Simulation summary

| compound | symmetry | case | functional | remark | result | measured |
|---|---|---|---|---|---|---|
| orthorhombic Ni₂SnSb | Amm2 | - | r²SCAN | doubtful | electronic DOS in a window of about ±0.4 eV centered on the Fermi energy 0.452 states/eV per atom | - |
| monoclinic Au₈Ag₃ | C2/m | -1.5% (001) biaxial strain | GGA-PBEsol | - | electronic DOS in a window of about ±0.4 eV centered on the Fermi energy 0.272 states/eV per atom; strain energy 3.334 meV/atom; mean in-plane stress (negative in compression) -2.051 GPa | - |
| orthorhombic NbSn₂ | Fddd | - | r²SCAN | - | electronic DOS in a window of about ±0.4 eV centered on the Fermi energy 0.495 states/eV per atom | - |
| Mn6Fe3Co2Ni | Cm | +1.5% biaxial strain in the (001) plane, other dimensions held | r²SCAN+rVV10 | - | electronic DOS in a window of about ±0.4 eV centered on the Fermi energy 1.320 states/eV per atom | - |
| HfV | Pm-3m | spins tetrahedral | GGA-PBEsol | - | electronic DOS in a window of about ±0.4 eV centered on the Fermi energy 1.290 states/eV per atom; maximum site-projected spin moment 1.581 Bohr magnetons; energy relative to the ferromagnetically initialized solution -84.24 meV per V atom | - |
| orthorhombic TaRh | Pmma | - | GGA-PBEsol | - | electronic DOS in a window of about ±0.4 eV centered on the Fermi energy 0.807 states/eV per atom | - |
| tetragonal Mn₂Pd₃ | I4/mmm | 120° spiral spin structure | LDA | - | electronic DOS in a window of about ±0.4 eV centered on the Fermi energy 0.561 states/eV per atom; maximum site-projected spin moment 3.667 Bohr magnetons; E − E(FM start) -76.34 meV per Mn atom | Mn0.80Pd1.20 (alloy, CuAuI type, P4/mmm): ordered moment 4.2 μB (for Mn, 298 K, neutron diffraction) |
| Ti4Ru2NiAl9 | P4mm | +3% uniaxial strain along [001] | HSE | - | electronic DOS in a window of about ±0.4 eV centered on the Fermi energy 0.489 states/eV per atom; strain energy 5.264 meV/atom; uniaxial stress (tension positive) 3.877 GPa | - |
| triclinic CuWO4 | P-1 | +3% uniaxial strain along [001] | r²SCAN | - | electronic DOS in a window of about ±0.4 eV centered on the Fermi energy 0.335 states/eV per atom; strain energy 2.247 meV/atom; uniaxial stress (tension positive) 2.387 GPa | - |
| cubic V₁₂W₂SiGe | Fm3̄ | - | GGA-PBEsol | - | electronic DOS in a window of about ±0.4 eV centered on the Fermi energy 0.968 states/eV per atom | - |
| trigonal ordered Si₁.₅Sn₀.₅C | P3m1 | at 12 GPa | r²SCAN+SOC | - | electronic DOS in a window of about ±0.4 eV centered on the Fermi energy 0.131 states/eV per atom | - |
| monoclinic RhNiSi₃Ge | Pm | - | GGA-PBEsol | doubtful: the average over energy may be far from the value at the Fermi level itself, and can even change the other way | electronic DOS in a window of about ±0.4 eV centered on the Fermi energy 0.258 states/eV per atom | - |